1. Zn2CdTe3 [Cmc21]: r2SCAN+D3(BJ)-ATM calculated band-gap energy 1.6 eV
2. SrBeSbH [P3m1], uniaxially strained by -3% along [0001]: PBEsol calculated band-gap energy 1.3 eV
3. VW [Fd-3m], SL with (m, n) = (2, 2): HSE12s+SOC calculated band-gap energy 0.0 eV
4. Co4Rh [I4/m], (001) biaxial strain, ε_∥ = +2%, ε_⊥ = 0: PBEsol+SOC calculated band-gap energy 0.0 eV
5. SrCaSn2TeS3 [Pm]: LC-ωPBE calculated band-gap energy 5.5 eV
6. Cd6S2Te3Se [P1], on the lattice of Hg6S2Te3Se: HISS calculated band-gap energy 1.9 eV
7. K5AuBi2 [R-3m]: HSE06 calculated band-gap energy 0.7 eV
8. Ga2Al3P3As2 [Imm2], P = 2 GPa: RS-DDH calculated band-gap energy 2.1 eV